formula	symmetry	method	enthalpy of formation [eV atom⁻¹]
Ag2In6Ga2As7Te3	C2, #5	r2SCAN	-0.3
Sr3NiCu2	Cmcm, #63	PBEsol	0.0
Ga16RhSn6SbO40	P1, #1	r2SCANh	-1.9
cesium metatantalate	P4mm, #99	r2SCAN+rVV10	-2.8
NiNb7S16	P21/m	r2SCAN+rVV10	-1.1
ZnPtV2O8	Pnnm, #58	r2SCAN+U	-1.8
BaSm2WON4	I4/mcm	r2SCAN	-1.8
ScHfN2	P4/mmm, #123	r2SCAN	-2.1
Co21PdAl17Te2	I4mm, #107	r2SCAN	-0.4
Zr4C2ON	R-3m	r2SCAN	-1.7
Ca16AuTi15O48	P-1, #2	r2SCANh	-3.3
Ti6Re2Os3Hg5	Pmmm	r2SCAN+rVV10	-0.4
RbY3Hf2O9	P2_1/m, #11	r2SCAN+rVV10	-3.6
Sb2SiO5	Cmc21	HSE06	-1.8
CsZr2(AsO4)3	P2_13, #198	r2SCAN	-2.3
BaVO2(PO4)	P2_1/c, #14	r2SCAN	-2.8
ThPt3	Pm-3m, #221	r2SCAN	-1.1
CsSc3Ir2Sn	I4/mmm	r2SCAN	-0.8
LiGaSe2	P-4m2	r2SCAN+rVV10	-1.0
HfTi2Hg2C2	R-3m	r2SCAN	-0.7
MAX-phase Zr2GaC	-	r2SCAN	-0.8
CaPbFeGaO5	P212121	r2SCAN+U	-2.1
B14C12N13	P-3	r2SCAN	-0.9
Zr5Ge3O	P63/mcm	PBEsol	-1.4
Y2Te2S	R-3m, #166	r2SCAN	-1.8
Na7Bi2Nb5O21	R3	r2SCAN	-2.3
Pd2SeI2	I4_1/amd, #141	HSE06	-0.5
Ni4Ge3Si	P21/m	r2SCAN	-0.3
NaLiHfN2	P3m1, #156	r2SCAN	-1.1
Cs2CaSnI6	P2_1/c, #14	r2SCAN+rVV10	-1.4
LiZr2O2	R-3m	r2SCAN	-2.2
Sr6ZrO8	Fm-3m, #225	r2SCAN	-3.2